Calculated properties

| Crystal | Symmetry | Case | Theory | Remark | Work function [eV] |
|---|---|---|---|---|---|
| trigonal Co3 Fe2 Ga1 | P-3m1 | (10-10) slab, d_slab = 3.4 Å | r2SCAN+rVV10 | - | 4.35 |
| trigonal Cu1 Te2 Zn1 | P3m1 | (11-20) slab, d_slab = 6.2 Å | DFT (PBEsol) | - | 5.29 |
| tetragonal Hf1 Ti2 Zn3 | P4/mmm | (101) slab, d_slab = 12.0 Å | HSE06 hybrid DFT | doubtful | 3.82 |
| tetragonal Ta2 Ti1 | I4/mmm | (110) slab, d_slab = 7.0 Å | r2SCAN meta-GGA | - | 4.83 |
| Ga2 Mn2 Si1 | - | (0001) slab, ≈10-Å-thick layer, indices in the ordered crystal's lattice basis | SOGGA | - | 4.44 |
| hexagonal Au2 Sn3 | P63/mmc | (0001) slab, d_slab = 6.6 Å | HSE06 hybrid DFT | - | 4.01 |
| Co2 Ir1 W1 | - | (010) slab, t_film ≈ 9 Å, surface ∥ parent {10-10}_hex, Rh replacing the outermost Ir | DFT (PBEsol) | - | 4.93 |
| BaIrRhP2 | I-4m2 | (100) surface, 7.8 Å film | r2SCAN meta-GGA | doubtful: the cells may differ in a second way, such as a distortion that only some of them made, so their differences needn't come from the stated change | 3.84 |
| Pt1 Ru2 Sc3 | - | (101) slab, film thickness ~12 Å, {310}-oriented with respect to the parent cubic axes, Rh in place of the outermost Ru | rev-vdW-DF2 | - | 3.56 |
| tetragonal C1 Hf2 N1 | P4/nmm | (110) slab, d_slab = 4.6 Å | r2SCAN meta-GGA | - | 2.55 |
| monoclinic Ag1 Au1 Sn2 | P21/m | (001) slab, d_slab = 14.1 Å | HSE06 hybrid DFT | - | 4.14 |
| tetragonal Ga1 Ir2 Zn1 | P4/mmm | (110) slab, d_slab = 10.6 Å | r2SCAN+SOC | - | 5.00 |
| Sc1 Si1 Ti1 | - | (001) slab, roughly 7 angstroms thick, using the ordered phase's crystallographic axes, outermost scandium atoms replaced by yttrium | DFT-LDA | - | 2.83 |
| trigonal Ag2 Au1 La6 | P-3m1 | (10-11) slab, d_slab = 8.5 Å | DFT (PBEsol) | - | 2.72 |
| Al1 Cu5 | - | (10-10) slab, ~8 Å slab cut parallel to the {11-20} planes of the hexagonal parent structure | SOGGA | - | 4.55 |
| Mg1 Pd1 Rh1 Sc1 | - | (110) slab, ca. 11 Å thick | HSE06 hybrid DFT | - | 4.01 |